r²SCAN predicts that Ca2Pt2ZnAl (Ibam) has a reflectance (λ = 450 nm) of 53 %, a reflectance (λ = 550 nm) of 68 %, a reflectance (λ = 633 nm) of 70 % and a reflectance (λ = 650 nm) of 70 %.

r2SCAN+rVV10 gives Sr2Pd2Bi3 (Cmcm) a reflectance (λ = 450 nm) of 42 %, a reflectance (λ = 550 nm) of 50 %, a reflectance (λ = 633 nm) of 52 % and a reflectance (λ = 650 nm) of 52 %.

r2SCAN+rVV10 gives BiInCa (Pnma, #62) a reflectance (λ = 450 nm) of 54 %, a reflectance (λ = 550 nm) of 53 %, a reflectance (λ = 633 nm) of 54 % and a reflectance (λ = 650 nm) of 54 %.

r²SCAN predicts that PdRhNiSc (Pmmm, #47) has a reflectance (λ = 450 nm) of 61 %, a reflectance (λ = 550 nm) of 54 %, a reflectance (λ = 633 nm) of 50 % and a reflectance (λ = 650 nm) of 50 %.

r2SCAN+rVV10 gives In2Se3 (R-3c, #167) a reflectance (λ = 450 nm) of 40 %, a reflectance (λ = 550 nm) of 37 %, a reflectance (λ = 633 nm) of 32 % and a reflectance (λ = 650 nm) of 32 %.

r²SCAN gives CuPd6Sc (Fm-3m, #225) a reflectance (λ = 450 nm) of 63 %, a reflectance (λ = 550 nm) of 56 %, a reflectance (λ = 633 nm) of 54 % and a reflectance (λ = 650 nm) of 54 %.

r²SCAN gives SnCuAg2S4 (I-4, #82) a reflectance (λ = 450 nm) of 18 %, a reflectance (λ = 550 nm) of 21 %, a reflectance (λ = 633 nm) of 17 % and a reflectance (λ = 650 nm) of 16 %.

r²SCAN gives TaNiSi (P21/m) a reflectance (λ = 450 nm) of 49 %, a reflectance (λ = 550 nm) of 50 %, a reflectance (λ = 633 nm) of 50 % and a reflectance (λ = 650 nm) of 50 %.

r²SCAN predicts that Pt7HfCa2P3 (I-4m2, #119) has a reflectance (λ = 450 nm) of 47 %, a reflectance (λ = 550 nm) of 49 %, a reflectance (λ = 633 nm) of 52 % and a reflectance (λ = 650 nm) of 53 %.

r²SCAN gives Pd10YSr (Pmmm, #47) a reflectance (λ = 450 nm) of 54 %, a reflectance (λ = 550 nm) of 61 %, a reflectance (λ = 633 nm) of 63 % and a reflectance (λ = 650 nm) of 63 %.

r²SCAN predicts that Al3CoY (Pnma, #62) has a reflectance (λ = 450 nm) of 49 %, a reflectance (λ = 550 nm) of 45 %, a reflectance (λ = 633 nm) of 41 % and a reflectance (λ = 650 nm) of 41 %.

r²SCAN predicts that Rh2CrSi (I4/mmm) has a reflectance (λ = 450 nm) of 60 %, a reflectance (λ = 550 nm) of 63 %, a reflectance (λ = 633 nm) of 59 % and a reflectance (λ = 650 nm) of 59 %.

r2SCAN+rVV10 predicts that La5Al4Br4 (I4/mcm) has a reflectance (λ = 450 nm) of 43 %, a reflectance (λ = 550 nm) of 48 %, a reflectance (λ = 633 nm) of 43 % and a reflectance (λ = 650 nm) of 43 %.

r²SCAN predicts that Zn4Rh5Sc (P4/mmm, #123) has a reflectance (λ = 450 nm) of 47 %, a reflectance (λ = 550 nm) of 50 %, a reflectance (λ = 633 nm) of 51 % and a reflectance (λ = 650 nm) of 52 %.

r²SCAN gives Mg2Ir2Si (C2/c) a reflectance (λ = 450 nm) of 44 %, a reflectance (λ = 550 nm) of 43 %, a reflectance (λ = 633 nm) of 44 % and a reflectance (λ = 650 nm) of 44 %.

r²SCAN predicts that Ag3Pd2Y (P6/mmm, #191) has a reflectance (λ = 450 nm) of 48 %, a reflectance (λ = 550 nm) of 46 %, a reflectance (λ = 633 nm) of 54 % and a reflectance (λ = 650 nm) of 56 %.

r²SCAN gives CoSmSi (P4/nmm, #129) a reflectance (λ = 450 nm) of 38 %, a reflectance (λ = 550 nm) of 48 %, a reflectance (λ = 633 nm) of 46 % and a reflectance (λ = 650 nm) of 46 %.

r²SCAN predicts that GaNbMn2 (P4/mmm, #123) has a reflectance (λ = 450 nm) of 53 %, a reflectance (λ = 550 nm) of 51 %, a reflectance (λ = 633 nm) of 55 % and a reflectance (λ = 650 nm) of 56 %.

r²SCAN gives AlIn3Nb12 (Pmmm, #47) a reflectance (λ = 450 nm) of 57 %, a reflectance (λ = 550 nm) of 57 %, a reflectance (λ = 633 nm) of 60 % and a reflectance (λ = 650 nm) of 60 %.

r²SCAN predicts that AlGaCu4TiSc (P4/mmm, #123) has a reflectance (λ = 450 nm) of 42 %, a reflectance (λ = 550 nm) of 38 %, a reflectance (λ = 633 nm) of 47 % and a reflectance (λ = 650 nm) of 48 %.

r2SCAN+rVV10 predicts that InCa2SbAs (P21/m, #11) has a reflectance (λ = 450 nm) of 38 %, a reflectance (λ = 550 nm) of 42 %, a reflectance (λ = 633 nm) of 48 % and a reflectance (λ = 650 nm) of 49 %.

r²SCAN predicts that In5Cu2Mg4 (P2/m, #10) has a reflectance (λ = 450 nm) of 80 %, a reflectance (λ = 550 nm) of 83 %, a reflectance (λ = 633 nm) of 86 % and a reflectance (λ = 650 nm) of 86 %.

r²SCAN predicts that Mg3Ni2Ge (Fd-3m) has a reflectance (λ = 450 nm) of 59 %, a reflectance (λ = 550 nm) of 62 %, a reflectance (λ = 633 nm) of 66 % and a reflectance (λ = 650 nm) of 67 %.

r²SCAN predicts that YAgO (P4/nmm) has a reflectance (λ = 450 nm) of 42 %, a reflectance (λ = 550 nm) of 54 %, a reflectance (λ = 633 nm) of 59 % and a reflectance (λ = 650 nm) of 60 %.